Task: estimate the hybrid DFT (HSE06) result for CGaOY [R-3m, No. 166] (on the lattice of YAlCO).
Answer: calculated smallest valence-to-conduction band gap at the same k-point 2.596 eV

Task: estimate the HSEsol result for OS2Sc2 [P4/nmm, No. 129].
Answer: calculated VBM–CBM gap 0.43 eV

Q: What does DFT-PBEsol give for Sc2GeSe [Pmmm]?
A: The average DOS within approximately ±0.4 eV of the Fermi level is 0.286 states/eV per atom and the total-energy difference E − E(ordered Pmmn) is -2.353 meV/atom.

Q: What does DFT-PBEsol give for MgMnNb6 [Pm-3, No. 200] (-1.6% uniaxial strain along [111])?
A: The volume is 16.7 Å^3/atom.

Task: estimate the DFT (LDA) result for MoTe6W2 [C2/m, No. 12].
Answer: average DOS within approximately ±0.2 eV of the Fermi level 0.435 states/eV per atom

Task: estimate the mTASK result for C14H4Se12 [P2_1, No. 4].
Answer: hole effective mass (harmonic mean over directions) 1.173 mₑ

Q: What does r2SCAN-L give for cubic GaMn3 [Fm-3m, No. 225] (+3% biaxial strain in the (111) plane)?
A: The net spin moment is 0.00 Bohr magnetons per atom.
As measured, GaMn3 (cubic D0_3, Fm-3m) has a saturation moment per atom of 0.133 μB (film, 300 K, on V-buffered MgO, possible atomic disorder).

Task: estimate the SevenNet-l3i5 (machine-learned potential) result for O6SbYZr [P312, No. 149] (remark: without LO-TO splitting).
Answer: highest Γ-point phonon frequency 622 1/cm